Calculated properties

With PBEsol, we obtain for Li2 Mg1 Pb1 in Fm-3m a magnetic moment of 0.0 μB per atom.
Calculations on Ag2 Ba1 Ge1 Te4 in I222 with r2SCAN yield a magnetic moment of 0.0 μB per atom.